Simulation summary

Calculations on Al_Sb (site 2 of 2) in trigonal GeSb4Te7 (site fraction 1/16) with r2SCAN+rVV10 yield a lattice constant a of 4.253 Å, a lattice constant c of 24.10 Å, a mean distance from the doped site to its 6 nearest neighbours of 2.868 Å and a change in volume per atom of -0.814 %.
With GGA-PBEsol, we obtain for the (100) beta-AgGaO2 surface (thickness t = 8.2 Å) an ionization energy of 5.65 eV.
Calculations on the (100) RuNbO4 surface in P-421m (thickness t = 4.8 Å) with PBEsol+DMFT yield a theoretical band gap of 0.00 eV.
With r2SCAN+D3(BJ), we obtain for the (100) TiNbO4 surface in Pmma (thickness t = 5.8 Å) an ionization energy of 4.05 eV.
Calculations on Zn substituting for Cu (next to 2 Ag and 10 Cu) in NiAg2Cu5 in Pmmm (1 in 20) with LDA yield a density of states within about 0.4 eV of the Fermi level of 0.435 states/eV per atom.
Calculations on the (010) MnRh6Al5 surface in Cmmm (thickness t = 18.9 Å) with r²SCAN yield a work function of 4.86 eV.
With rMS-RPBEl, we obtain for a neutral Au vacancy in Ni4AuAl3 in P4/mmm (32-atom cell, from the pure elements) (remark: doubtful: it includes the strain energy of another functional's geometry) a formation energy of 1.98 eV.
With r²SCAN, we obtain for the (100) surface of FePt4 in I4/m (9.2 Å film) a density of states within about 0.2 eV of the Fermi level of 0.975 states/eV per atom, a spin polarisation near the Fermi level of -21.53 % and a largest spin moment on one atom of 3.586 μB.